First-principles data

crystal; system; functional; remark; result
wurtzite AlN with 8.33% Ga and 8.33% Lu on the cation sublattice; fully relaxed Al40Ga4Lu4N48 supercell, one special quasi-random structure; r2SCAN+rVV10; -; "average Bader charge of Al 2.50 e; average Bader charge of Ga 1.64 e; average Bader charge of Lu 1.91 e; average Bader charge of N -2.38 e"
Al-doped tetragonal (P42/nmc) ZrO2 with Al on 6.25% of cation sites and compensating vacancies on 1.56% of O sites; 0% biaxial strain relative to the polar phase's (111) plane, lowest-energy orientation for this phase, one Zr30Al2O63 SQS cell; r2SCAN+rVV10; -; "average Bader charge of Al 2.58 e; average Bader charge of Zr 2.69 e; average Bader charge of O -1.36 e"
Sc-doped layered hexagonal AlN (8.33% of cation sites, layers held flat); film constrained in plane to the (0001) net of the wurtzite phase, equibiaxial strain 0%, alloy modeled by one Al44Sc4N48 SQS; r2SCAN+rVV10; -; "average Bader charge of Al 2.53 e; average Bader charge of Sc 1.85 e; average Bader charge of N -2.47 e"
wurtzite AlN with 12.5% Sr and 12.5% Ge on the cation sublattice; fully relaxed Al36Sr6Ge6N48 supercell, one special quasi-random structure; r2SCAN+rVV10; -; "average Bader charge of Al 2.49 e; average Bader charge of Ge 2.02 e; average Bader charge of Sr 1.41 e; average Bader charge of N -2.30 e"
zinc blende Al0.67Sc0.33N with Ti on 12.5% of the cation sites and compensating vacancies on 4.17% of the cation sites; stress-free, one quasi-random Al24Sc16Ti6N48 cell; r2SCAN+rVV10; -; "average Bader charge of Al 2.48 e; average Bader charge of Sc 1.87 e; average Bader charge of Ti 2.00 e; average Bader charge of N -2.12 e"
rock-salt Al0.67Sc0.33N doped with 4.17 at.% In (cation basis); fully relaxed Al30Sc16In2N48 supercell, one special quasi-random structure; r2SCAN+rVV10; -; "average Bader charge of Al 2.52 e; average Bader charge of Sc 1.90 e; average Bader charge of In 1.69 e; average Bader charge of N -2.28 e"
antipolar Pbca ZrO2 co-doped with 3.12% Al and 3.12% Gd on the cation sublattice and charge-compensated by 1.56% vacancies on the O sublattice; fully relaxed Zr30AlGdO63 supercell, one special quasi-random structure; r2SCAN+rVV10; -; "average Bader charge of Al 2.59 e; average Bader charge of Zr 2.69 e; average Bader charge of Gd 2.21 e; average Bader charge of O -1.35 e"
Zn/Si co-doped rocksalt Al0.75Sc0.25N with 8.33% Zn and 8.33% Si on the cation sites; fully relaxed Al28Sc12Si4Zn4N48 supercell, one special quasi-random structure; r2SCAN+rVV10; -; "average Bader charge of Al 2.53 e; average Bader charge of Sc 1.89 e; average Bader charge of Zn 1.15 e; average Bader charge of Si 3.08 e; average Bader charge of N -2.30 e"
Zn/Zr co-doped rocksalt AlN with 8.33% Zn and 8.33% Zr on the cation sites; fully relaxed Al40Zn4Zr4N48 supercell, one special quasi-random structure; r2SCAN+rVV10; -; "average Bader charge of Al 2.54 e; average Bader charge of Zr 2.37 e; average Bader charge of Zn 1.19 e; average Bader charge of N -2.41 e"
wurtzite Al0.75Sc0.25N in which Be replaces 4.17% of the cations and O replaces 4.17% of the anions; fully relaxed Al34Sc12Be2N46O2 supercell, one special quasi-random structure; r2SCAN+rVV10; -; "average Bader charge of Al 2.50 e; average Bader charge of Sc 1.89 e; average Bader charge of Be 1.73 e; average Bader charge of N -2.34 e; average Bader charge of O -1.71 e"
silicon-doped wurtzite AlN (6.25% of the cation sites) with 2.08% compensating cation vacancies; (0001) growth plane, +1% biaxial strain, disorder represented by a single quasi-random Al44Si3N48 supercell; r2SCAN+rVV10; -; "average Bader charge of Al 2.50 e; average Bader charge of Si 3.15 e; average Bader charge of N -2.49 e"
wurtzite AlN with 25% Mg and 12.5% Ta on the cation sublattice; (0001) growth plane, +2% biaxial strain, disorder represented by a single quasi-random Al30Mg12Ta6N48 supercell; r2SCAN+rVV10; -; "average Bader charge of Al 2.49 e; average Bader charge of Ta 2.52 e; average Bader charge of Mg 1.70 e; average Bader charge of N -2.30 e"
Y-doped layered hexagonal Al0.75Sc0.25N (16.7% of cation sites, layers held flat); film constrained in plane to the (0001) net of the wurtzite phase, equibiaxial strain -3%, alloy modeled by one Al28Sc12Y8N48 SQS; r2SCAN+rVV10; -; "average Bader charge of Al 2.50 e; average Bader charge of Y 1.93 e; average Bader charge of Sc 1.84 e; average Bader charge of N -2.24 e"
zincblende Al0.83Sc0.17N doped with O on 6.25% of anion sites and compensated by vacancies on 2.08% of cation sites; fully relaxed Al39Sc8N45O3 supercell, one special quasi-random structure; r2SCAN+rVV10; -; "average Bader charge of Al 2.49 e; average Bader charge of Sc 1.88 e; average Bader charge of N -2.39 e; average Bader charge of O -1.59 e"
layered hexagonal (held flat) AlN with B on 16.7% of the cation sites; clamped to the wurtzite phase's (0001) plane at -1% biaxial strain, one quasi-random Al40B8N48 cell; r2SCAN+rVV10; -; "average Bader charge of Al 2.51 e; average Bader charge of B 2.29 e; average Bader charge of N -2.48 e"
wurtzite AlN with Ca on 8.33% of the cation sites and Ge on 8.33% of the cation sites; stress-free, one quasi-random Al40Ca4Ge4N48 cell; r2SCAN+rVV10; -; "average Bader charge of Al 2.50 e; average Bader charge of Ca 1.42 e; average Bader charge of Ge 2.05 e; average Bader charge of N -2.37 e"
wurtzite AlN with 4.17% Ca and 4.17% Ti on the cation sublattice; fully relaxed Al44Ca2Ti2N48 supercell, one special quasi-random structure; r2SCAN+rVV10; -; "average Bader charge of Al 2.50 e; average Bader charge of Ca 1.42 e; average Bader charge of Ti 2.05 e; average Bader charge of N -2.43 e"
Mg/Zr co-doped rocksalt AlN with 4.17% Mg and 4.17% Zr on the cation sites; fully relaxed Al44Mg2Zr2N48 supercell, one special quasi-random structure; r2SCAN+rVV10; -; "average Bader charge of Al 2.54 e; average Bader charge of Zr 2.38 e; average Bader charge of Mg 1.71 e; average Bader charge of N -2.50 e"
anion-substituted WZ Al0.75Sc0.25N ([P] = 2.08% of anions); fully relaxed Al36Sc12PN47 supercell, one special quasi-random structure; r2SCAN+rVV10; -; "average Bader charge of Al 2.49 e; average Bader charge of Sc 1.89 e; average Bader charge of N -2.34 e; average Bader charge of P -2.21 e"
monoclinic (P21/c) Hf0.5Zr0.5O2 with Al on 6.25% of the cation sites and compensating vacancies on 1.56% of the O sites; clamped to the polar phase's (111) plane at +1% biaxial strain, in its own lowest orientation, one quasi-random Hf15Zr15Al2O63 cell; r2SCAN+rVV10; the monoclinic phase is strongly distorted; "average Bader charge of Al 2.59 e; average Bader charge of Hf 2.73 e; average Bader charge of Zr 2.69 e; average Bader charge of O -1.37 e"
wurtzite AlN doped with B (25% of all cation sites), with the dopants restricted to alternating c-planes; fully relaxed Al36B12N48 supercell; r2SCAN+rVV10; -; "average Bader charge of Al 2.50 e; average Bader charge of B 2.21 e; average Bader charge of N -2.43 e"
polar orthorhombic (Pca21) ZrO2 with Al on 6.25% of the cation sites, Y on 6.25% of the cation sites and compensating vacancies on 3.12% of the O sites; stress-free, one quasi-random Zr28Al2Y2O62 cell; r2SCAN+rVV10; a more distorted form of the stress-free polar phase is lower; "average Bader charge of Al 2.58 e; average Bader charge of Zr 2.68 e; average Bader charge of Y 2.23 e; average Bader charge of O -1.37 e"
wurtzite-structure Al0.67Sc0.33N with 16.7% of its cation sites occupied by Ga; (0001) growth plane, -2% biaxial strain, disorder represented by a single quasi-random Al24Sc16Ga8N48 supercell; r2SCAN+rVV10; -; "average Bader charge of Al 2.50 e; average Bader charge of Sc 1.87 e; average Bader charge of Ga 1.64 e; average Bader charge of N -2.15 e"
wurtzite AlN with 16.7% Mg and 16.7% Si on the cation sublattice; (0001) growth plane, 0% biaxial strain, disorder represented by a single quasi-random Al32Mg8Si8N48 supercell; r2SCAN+rVV10; -; "average Bader charge of Al 2.50 e; average Bader charge of Mg 1.69 e; average Bader charge of Si 3.15 e; average Bader charge of N -2.47 e"
zinc-blende-type AlN alloyed with Ge, with cation-site fractions of 6.25% Ge and 2.08% compensating vacancies; fully relaxed Al44Ge3N48 supercell, one special quasi-random structure; r2SCAN+rVV10; -; "average Bader charge of Al 2.49 e; average Bader charge of Ge 2.04 e; average Bader charge of N -2.41 e"
In-doped layered hexagonal Al0.75Sc0.25N (16.7% of cation sites, layers held flat); fully relaxed Al28Sc12In8N48 supercell, one special quasi-random structure; r2SCAN+rVV10; -; "average Bader charge of Al 2.50 e; average Bader charge of In 1.62 e; average Bader charge of Sc 1.89 e; average Bader charge of N -2.20 e"
wurtzite-structure Al0.75Sc0.25N with 4.17% of its cation sites occupied by In; fully relaxed Al34Sc12In2N48 supercell, one special quasi-random structure; r2SCAN+rVV10; -; "average Bader charge of Al 2.49 e; average Bader charge of Sc 1.89 e; average Bader charge of In 1.53 e; average Bader charge of N -2.30 e"
Al–Gd co-doped polar o-phase ZrO2 (Pca2_1) with Al on 6.25% and Gd on 6.25% of cation sites, compensated by vacancies on 3.12% of O sites; fully relaxed Zr28Al2Gd2O62 supercell, one special quasi-random structure; r2SCAN+rVV10; a more distorted form of the stress-free polar phase is lower; "average Bader charge of Al 2.59 e; average Bader charge of Zr 2.68 e; average Bader charge of Gd 2.19 e; average Bader charge of O -1.36 e"
layered hexagonal (held flat) AlN; clamped to the wurtzite phase's (0001) plane at +3% biaxial strain; r2SCAN+rVV10; -; "average Bader charge of Al 2.53 e; average Bader charge of N -2.53 e"
wurtzite AlN with 16.7% Ca and 16.7% Hf on the cation sublattice; (0001) growth plane, 0% biaxial strain, disorder represented by a single quasi-random Al32Ca8Hf8N48 supercell; r2SCAN+rVV10; -; "average Bader charge of Al 2.49 e; average Bader charge of Ca 1.43 e; average Bader charge of Hf 2.30 e; average Bader charge of N -2.28 e"
wurtzite-structure Al0.67Sc0.33N with 8.33% of its cation sites occupied by La; (0001) growth plane, -1% biaxial strain, disorder represented by a single quasi-random Al28Sc16La4N48 supercell; r2SCAN+rVV10; -; "average Bader charge of Al 2.49 e; average Bader charge of Sc 1.87 e; average Bader charge of La 1.79 e; average Bader charge of N -2.22 e"
wurtzite AlN with 2.08% Li and 4.17% Hf on the cation sublattice; fully relaxed Al45Hf2LiN48 supercell, one special quasi-random structure; r2SCAN+rVV10; -; "average Bader charge of Al 2.50 e; average Bader charge of Hf 2.33 e; average Bader charge of Li 0.87 e; average Bader charge of N -2.46 e"